formula & symmetry & case & theory & remark & result \\
\hline
CaIrIn₄ & Pmma & r2SCAN-optimized geometry with lattice parameters b < c < a & LAK & - & mean Fermi velocity 7.77 ×10⁵ m/s \\
RuAl & Pm3̄m & one Ar atom captured by the Al monovacancy, Ar coordinated by 7 Al and 7 Ru, one Ru displaced from its lattice site onto the Al sublattice & r2SCAN+rVV10 on rescaled r2SCAN geometries & not checked against measurements; the small cell strains the interstitial, raising its energy; the lone vacancy reconstructs, with one Ru atom moved from its own site to a site of Al & binding energy of interstitial Ar to the vacancy (positive if they attract, without zero-point energy) 5.94 eV; binding energy of interstitial Ar to the vacancy (positive if they attract, with zero-point energy from r2SCAN) 5.96 eV \\
SiH(NMe2)3 adsorbed on bare TiN(100) & - & coverage 0.86 per nm², intact & r2SCAN+rVV10 & - & deformation energy of the surface 0.58 eV; deformation energy of the adsorbate 3.38 eV; interaction energy of the deformed adsorbate and surface -5.33 eV; nonlocal dispersion term of the adsorption energy -0.96 eV \\
CF₃COOH on mono-Cl-terminated Si(100)-(2×1), both dimer atoms carrying one Cl each & - & coverage 0.85 per nm², reacted: 1 of its O on 1 Si, 1 of its C on 1 Si, inserted into a surface bond, and in the surface 1 Si-Si bond opened & HSE06-D3//r2SCAN+rVV10 & not checked against measurements; other products may be lower & reactive adsorption energy from the gas (negative if exothermic) -0.28 eV \\
Si(CH₃)₂(OH)–CH₃ + HF (aqueous Si–C cleavage, low-k organosilicate cluster model) & - & dissociative route in 1 M etchant with 3 extra explicit solvent waters & ωB97M-V/SMD//B3LYP-D4 & this method missed its lab check; the change with temperature is unreliable & Gibbs energy barrier at 80 °C (largest rise from the reactants or any minimum reached first) 166.3 kJ/mol; log10 of the Eyring rate per bond in s⁻¹ (80 °C, 1 mol/L of etchant) -11.7 \\
Mo(CH₂CHCH₂)(CH₂CHCH) on Mo(110) & - & - & rev-vdW-DF2 & some starts fell apart, so it may be short-lived & shortest bond from adsorbate Mo to surface Mo 2.47 Å; shortest bond from adsorbate C to surface Mo 2.22 Å; shortest bond from adsorbate H to surface Mo 2.10 Å; longest Mo-C bond length within the adsorbate 2.37 Å; longest C-C bond length within the adsorbate 1.50 Å; longest C-H bond length within the adsorbate 1.16 Å \\
180° domain wall on the (010) plane of Pca2_1 Hf₀.₉₂₉Ti₀.₀₇₁O₂ & - & tetragonal mode changing sign across the wall, no offset between polar layers, locally Pbca, one random occupation of a 168-site cell & PBEsol on r2SCAN+rVV10 geometries & not checked against measurements & wall energy -25 mJ/m²; mean barrier for the wall to move one step, held flat (with oxygen crossing the cation plane) 236 mJ/m² \\
isolated Ba⁰–Ir⁰ atom pair & - & most stable electronic state found, E = 0 for the dissociated atoms & scalar-relativistic PBE0 & not checked against measurements & interaction energy (0.9 Å apart) 531.6 eV; interaction energy (1 Å apart) 330.3 eV; interaction energy (1.1 Å apart) 205.3 eV \\
tetragonal (P42/nmc) HfO2 with Y on 6.25% of the cation sites, Si on 3.12% of the cation sites and compensating vacancies on 1.56% of the O sites & - & stress-free, one quasi-random Hf29Y2SiO63 cell & hybrid DFT (HSE06) & not checked against measurements; the tetragonal cell is distorted, and is tetragonal only on average & mean optical permittivity 4.33 \\
isolated P⁰–Bi⁰ atom pair & - & most stable electronic state found, E = 0 for the dissociated atoms & scalar-relativistic PBE0 & not checked against measurements & interaction energy (0.7 Å apart) 628.3 eV; interaction energy (0.8 Å apart) 384.3 eV; interaction energy (0.9 Å apart) 240.1 eV \\
gaseous IrCl(NH2) & - & name: amidochloroiridium & ωB97X-D3(BJ) & a ground state's spin is unsure & Ir-Cl distance 2.209 Å; Ir-N distance 1.849 Å; Cl-Ir-N angle 152 degrees \\
gaseous CoCl(CO) & - & name: carbonylchlorocobalt & ωB97X-D3(BJ) & - & Hirshfeld charge on the Co atom 0.31 e; Hirshfeld charge on the Cl atom -0.34 e; Hirshfeld charge on the carbonyl ligand 0.03 e; Hirshfeld spin population on the Co atom 2.06; Hirshfeld spin population on the Cl atom 0.02; Hirshfeld spin population on the carbonyl ligand -0.07 \\
the gas-phase reaction CF4 → CF3 + F & - & - & a collision-limit estimate on ωB97M-V//PBE0-D3(BJ) & not checked against measurements & log10 of an upper bound on the high-pressure rate constant in s⁻¹ (200 °C) -41.7; log10 of an upper bound on the high-pressure rate constant in s⁻¹ (300 °C) -31.2; log10 of an upper bound on the high-pressure rate constant in s⁻¹ (400 °C) -23.8 \\
the gas-phase dissociative electron attachment e⁻ + BCl2(OiPr) → BCl2⁻ + OiPr & - & - & r2SCAN-D4//ωB97X-D3(BJ) & not checked against measurements & thermochemical threshold energy at 0 K 4.45 eV \\
the gas-phase reaction Nb(NtBu)(OH)3 → Nb(NtBu)(OH)2 + OH & - & - & a collision-limit estimate on r2SCAN-D4//PBE0-D3(BJ) & not checked against measurements & log10 of an upper bound on the high-pressure rate constant in s⁻¹ (200 °C) -34.7; log10 of an upper bound on the high-pressure rate constant in s⁻¹ (300 °C) -25.3; log10 of an upper bound on the high-pressure rate constant in s⁻¹ (400 °C) -18.7 \\
Al(CH₃CH(CH₂)CH₃)3Br* → Al(CH₃CH(CH₂)CH₃)3* + Br* on the Al-terminated Al₃Ti(110) surface & - & - & RPBE//rev-vdW-DF2 & - & activation barrier from the adsorbed reactant 0.38 eV \\
reaction AlH(Cp)* → Al(Cp)* + H* on Al-terminated Al3Ta(110) & - & - & RPBE//rev-vdW-DF2 & this method puts whole depositions too far uphill & reaction energy (each species adsorbed separately) 0.60 eV \\
Ce-doped polar orthorhombic Hf₀.₅Zr₀.₅O₂ (Pca2₁) with Ce on 6.25% of cation sites & - & (001) film, -1% biaxial strain, Hf₁₅Zr₁₅Ce₂O₆₄ SQS cell, homogeneous polarization switching via the tetragonal phase & HSE06 on r2SCAN+rVV10 geometries & - & calculated band gap (at the transition state) 4.23 eV \\
amorphous Ga2O3 & - & Ga atom (bonded to 4 O; 3.73 Å from the defect) at interstitial H (charge +1; as a hydroxyl; nearest metals Ga at 2.4 Å, Ga at 2.5 Å, Ga at 2.6 Å, Ga at 2.7 Å and Ga at 3.2 Å) & DFT (r2SCAN) & such values missed their lab check; a learned potential made the glass & quadrupole coupling C_Q of ⁷¹Ga -15.7 MHz; field-gradient asymmetry η 0.48 \\
atomic F on the Ir(111) surface & - & 1.7 F atoms/nm², most stable site & RPBE on rescaled rev-vdW-DF2 geometries & the same calculation in rev-vdW-DF2 missed its lab check on pure metals & adsorption energy (F taken from gaseous HF minus ½ H2, negative if exothermic) 0.43 eV \\
monoclinic ZrO2 & P21/c & interstitial Ru & r2SCAN with HSE06 band edges & a lower state may be missing; less sure for a partly filled d or f shell; an unsure finite-size correction; the carriers may be the host's own; a charge may not be stable; the host's gap may be too narrow & transition level above valence band (+5/+4) 0.38 eV; transition level below conduction band (+5/+4) 4.83 eV \\
gaseous GaMe(OH)2 & - & name: dihydroxo(methyl)gallium & ωB97M-V//ωB97X-D3(BJ) & - & root-mean-square radius of the extra electron's orbital in the relaxed anion 2.2 Å \\
gaseous Zr(OtBu)⁺ & - & triplet, cation of: (tert-butoxo)zirconium & PBE0-D3(BJ)//ωB97X-D3(BJ) & the singlet is spin-contaminated, so the true gap is probably about twice this & electronic energy of the singlet relative to the triplet 0.23 eV \\
HfZrO₄ & Pc & Ti substitutional on Hf (TiHf), polar orthorhombic phase, Hf and Zr in alternate (001) planes, charge +1, spin 1/2, about C1 symmetry, nucleus: Zr with 7 O at 2.03 to 2.29 Å, 2.29 Å from the atom with the most spin & PBEsol on HSE06 geometries & not checked against measurements; a lower, rearranged state exists & quadrupole coupling eQVzz/h of ⁹¹Zr -35.3 MHz \\